- amorphous Ga-Zn oxide (Ga:Zn = 1:5), Zn atom (bonded to 4 O; 3.64 Å from the defect) at an O vacancy with one H 2.6 Å away (charge -1; as H on metal; the missing O was bonded to 1 Ga and 2 Zn; the metals nearest to the vacant site are Zn at 1.4 Å, Zn at 1.5 Å, Zn at 1.8 Å, Ga at 2.5 Å and Zn at 2.9 Å): DFT (r2SCAN) (remark: such values missed their lab check; a learned potential made the glass; it may ionize in a larger cell; metals trap two of the electrons, and in HSE06 such forms are almost never as stable as charge +1) ⁶⁷Zn C_Q 29.0 MHz, asymmetry parameter η of the electric field gradient tensor 0.09